crystal & symmetry & system & method & result \\
\hline
PdGeS3 & - & Au substituting for Pd in a sheet, 1 in 4 & HSE03 & calculated energy of the lowest unoccupied state relative to the highest occupied state 0.000 eV \\
LaYO$_2$ & R$\bar{3}$m, No. 166 & Hf$_\text{Y}$ defect, 1-in-7 replacement & DFT-PBEsol & calculated energy of the lowest unoccupied state relative to the highest occupied state 0.000 eV \\
Ba2GeP2 & P21/c & B substituting for Ge, 1 in 8 & DFT-HSE06 & calculated energy of the lowest unoccupied state relative to the highest occupied state 0.464 eV; net spin magnetisation per cell 0.999 μ_B; maximum spin magnetic moment on a single atom 0.128 μ_B \\
MgPb$_3$S$_4$ & C2/m, No. 12 & neutral Mg$_\text{i}$ defect, calculated in a cell of 48 atoms & DFT-HSE06 & calculated energy of the lowest unoccupied state relative to the highest occupied state 0.000 eV \\